{"formula": "ordered Hf₀.₇₅Zr₀.₂₅S₂", "sg": "R-3m", "case": "under uniaxial strain of +1.2% in the [1-100] direction", "xc": "rev-vdW-DF2", "computed band-gap energy [eV]": 0.8}
{"formula": "V₂InC", "sg": "P6₃/mmc", "xc": "AM05", "DOS within ~0.2 eV of E_F [states/eV per atom]": 0.621}